At the r2SCAN meta-GGA level, the (001) surface of NbO(PO4) (P-1) shows a γ_surf of 0.4 J m-2.
According to r²SCAN+rVV10, Ir2WO7 (Pc) has a ΔEf of -1.4 eV/atom.
According to r2SCAN meta-GGA, AgOF (No. 2) has a net magnetic moment μ of 0.0 μB per atom.
At the r²SCAN+rVV10 level, CdGaAsO (No. 14) shows a net magnetic moment μ of 0.0 μB per atom.
According to r2SCAN meta-GGA, the (1 1 0) surface plane of Cr7MnSi16 (No. 123) has a γ_surf of 1.9 J m-2.
At the r2SCAN meta-GGA level, Ruddlesden-Popper Ba2SnO4 (I4/mmm) shows a bulk elastic modulus of 110 GPa.
According to r²SCAN+D4, Bi2ZnTiO6 (bismuth zinc titanate) (No. 8) has a signed distance to the hull of all other phases (positive above) of 167 meV atom⁻¹.
At the HSE06+D3 level, YTaF8 (P-1) shows a calculated Eg of 7.5 eV.
At the r2SCAN meta-GGA level, La5CuTi2O7S5 (No. 25) (remark: the magnetic order is undecided) shows a net magnetic moment μ of 0.0 μB per atom.
According to r²SCAN+rVV10, Ta3Te5 (No. 11) has a mean atomic volume of 29 Å³/atom.
At the r2SCAN meta-GGA level, Lu4O5 (I4/m) shows a ΔEf of -3.3 eV/atom.
According to r2SCAN meta-GGA, V2CuSn (Imm2) has a mean atomic volume of 15 Å³/atom.
According to r2SCAN meta-GGA, Cu2MoO4(O2) (No. 13) has a density ρ of 4.41 g/cc, a signed distance to the hull of all other phases (positive above) of 137 meV atom⁻¹ and an atomization energy per atom of 4.52 eV/atom.
At the r2SCAN meta-GGA level, InOsO4 (Pnc2) shows a largest local moment of 1.18 μB, a magnetization of 0.00 T and an E(lowest non-FM order) − E(FM) of -192 meV per magnetic atom.
According to r2SCAN meta-GGA, Sc2B3N5 (No. 4) has a calculated Eg of 0.4 eV.
According to r²SCAN+rVV10, ScNiAg3Bi3 (I4/mmm) has a density ρ of 9.54 g/cc, a signed distance to the hull of all other phases (positive above) of 218 meV atom⁻¹, an atomization energy per atom of 3.33 eV/atom and an electronic DOS g(EF) of 0.42 per eV per atom.
According to DFT (PBEsol), MoMn5C3 (Cm) has a mean atomic volume of 10 Å³/atom.
At the r2SCAN meta-GGA level, Sr2AlS3 (P-1) shows a mean atomic volume of 28 Å³/atom.
At the r²SCAN+rVV10 level, CsMoO3F (No. 121) shows a mean atomic volume of 17 Å³/atom.
At the r²SCAN+U level, Mo3O8 (P2/c) shows a ΔEf of -1.9 eV/atom.
According to r2SCAN meta-GGA, Mg6As (No. 123) has a net magnetic moment μ of 0.0 μB per atom.
According to PBEsol+DMFT at 600 K with a fixed double counting, paramagnetic, Co2BeB (P-6m2) (double counting: fixed, bands: pbesol, kelvin: 600) has a charge gap of the paramagnetic DMFT solution of 0.0 eV, a m*/m_band (DMFT) of 1.50, a Sommerfeld coefficient γ per formula unit from DMFT of 10.2 mJ/(mol K²), a DMFT local moment m_loc on long timescales of 0.20 μB and a largest equal-time local moment along one axis in DMFT of 1.39 μB.
According to PBEsol+DMFT at 600 K with a fixed double counting, paramagnetic, TiNb3S6 (No. 36) (double counting: fixed, bands: pbesol, kelvin: 600) has a charge gap of the paramagnetic DMFT solution of 0.0 eV, a m*/m_band (DMFT) of 1.62, a Sommerfeld coefficient γ per formula unit from DMFT of 23.5 mJ/(mol K²), a DMFT long-time local moment along one axis in the paramagnetic state, maximum over sites of 0.65 μB and a largest equal-time local moment along one axis in DMFT of 1.67 μB.
At the the RPA on two polymorphs level, Ca2SnS4 (No. 65) shows a RPA correction to the energy difference E − E_start of 0.0 meV atom⁻¹ and a RPA energy relative to the starting structure of 0.0 meV atom⁻¹.
According to r2SCAN meta-GGA, AlF3 (aluminium trifluoride) (No. 63) has a shear modulus of 67 GPa and an elastic modulus of 140 GPa.
According to PBEsol+DMFT at 600 K with a fixed double counting, Ti4MoN4 (No. 87) has a DMFT magnetic-ion character of the band-edge states (lesser of the two edge values, 0 if there is no gap or a broad band defines it) of 0.00 %.
According to r²SCAN+rVV10, Cd2BeTe3 (No. 33) has a calculated Eg of 1.9 eV.
According to r²SCAN+U, the (2 0 1) surface plane of Gd2Ni2O5 (No. 123) (remark: perhaps lowered by a distortion) has a γ_surf of 0.7 J m-2.
According to r2SCAN meta-GGA, YNi2C2 (No. 6) (remark: the magnetic order is undecided) has a largest local moment of 0.91 μB, a magnetization of 0.12 T, a spin polarization ratio at the Fermi energy (absolute value) of 36 % and an E(lowest non-FM order) − E(FM) of 0.0 meV per magnetic atom.
According to the learned potential PET-MAD, at its own relaxed structure and not DFT's, YB (Cmcm) has a V0 (MLIP-relaxed structure) of 18.27 Å³/atom, a ML-potential energy of formation for structures optimised with the same potential of -0.463 eV/atom and a MLIP energy above competing phases (MLIP-relaxed structures) of 45 meV atom⁻¹.
According to r²SCAN+rVV10, Si2Sb3 (C2/m) has a net magnetic moment μ of 0.0 μB per atom.
According to G0W0 from HSE06, PbMgCd4O2(OH)6F4 (No. 6) has a smallest direct quasiparticle gap from G0W0 on top of HSE06 of 3.44 eV and an Eg^dir − Eg (HSE06+G0W0) of 0.03 eV.